kyanite-type Al2GeO5 / r²SCAN, averaged at 300 K / average hole effective mass 2.88 m₀
In2CaTe4 [R-3m, no. 166] / r²SCAN+rVV10, averaged at 300 K / average hole effective mass 1.07 m₀
TaNS [Pmmn] / r²SCAN+D4, averaged at 300 K / average hole effective mass 0.29 m₀
ThTe2I2 [C2/m] / r²SCAN+rVV10, averaged at 300 K / average hole effective mass 1.43 m₀
CdMgLi2Sb2 [P-4m2, no. 115] / a calculation of effective masses (r²SCAN on HSE06's structure, without spin-orbit coupling) / average hole effective mass 0.38 m₀ / electron density-of-states effective mass 0.34 m₀ / lightest principal electron mass 0.22 m₀ / largest principal value of the conduction-band effective mass tensor 0.44 m₀ / energy separation to the next conduction band at the CBM 0.15 eV / m*_DOS,h 0.96 m₀
CaAuAsO4 [Cmcm] / r²SCAN, averaged at 300 K / average hole effective mass 1.25 m₀
GaMg2SbO6 [R3, no. 146] / r²SCAN, averaged at 300 K / average hole effective mass 3.47 m₀
CrAlMgO4 [Imma, no. 74] / r²SCAN+U, averaged at 300 K / average hole effective mass 3.45 m₀
Cd3LaTlSe5 [P3m1, no. 156] / r²SCAN+rVV10, averaged at 300 K / average hole effective mass 1.43 m₀
GeBr2 [Pnnm, no. 58] / r²SCAN, averaged at 300 K / average hole effective mass 0.57 m₀
LiAsTe2 [R-3m, no. 166] / r²SCAN, averaged at 300 K / average hole effective mass 0.34 m₀
BiTeBr [P3m1, no. 156] / r²SCAN+rVV10, averaged at 300 K / average hole effective mass 0.85 m₀
grumiplucite (HgBi2S4) [C2/m, no. 12] / r²SCAN+D4, averaged at 300 K / average hole effective mass 0.64 m₀
GaSbO4 [P2/c, no. 13] / a calculation of effective masses (r²SCAN on HSE06's structure, without spin-orbit coupling) / average hole effective mass 4.09 m₀ / electron density-of-states effective mass 0.24 m₀ / lightest principal electron mass 0.23 m₀ / largest principal value of the conduction-band effective mass tensor 0.26 m₀ / energy separation to the next conduction band at the CBM 3.87 eV / m*_DOS,h 8.68 m₀
SbSBr [Pnma] / r²SCAN+rVV10, averaged at 300 K / average hole effective mass 1.05 m₀
TlNaO2 [R-3m, no. 166] / r²SCAN, averaged at 300 K / average hole effective mass 2.75 m₀
Sn3TiSr8O16 [Immm, no. 71] / r²SCAN, averaged at 300 K / average hole effective mass 1.81 m₀
AgP6I [P-1, no. 2] / r²SCAN, averaged at 300 K / average hole effective mass 0.64 m₀
YThS4Br [Pmm2] / r²SCAN, averaged at 300 K / average hole effective mass 1.90 m₀
CrAuGeS4 [P2/m, no. 10] / r²SCAN, averaged at 300 K / average hole effective mass 0.61 m₀
MgLa4O6Te [P4/mmm, no. 123] / r²SCAN, averaged at 300 K / average hole effective mass 0.70 m₀
PbLi8O6 [R-3, no. 148] / a calculation of effective masses (r²SCAN on HSE06's structure, without spin-orbit coupling) / average hole effective mass 2.62 m₀ / electron density-of-states effective mass 0.73 m₀ / lightest principal electron mass 0.67 m₀ / largest principal value of the conduction-band effective mass tensor 0.81 m₀ / energy separation to the next conduction band at the CBM 4.70 eV / m*_DOS,h 10.28 m₀
HgIBr [P4_2mc, no. 105] / r²SCAN+D4, averaged at 300 K / average hole effective mass 1.30 m₀
Li2CdGeO4 [Pmn21] / PBE, averaged at 300 K / average hole effective mass 3.26 m₀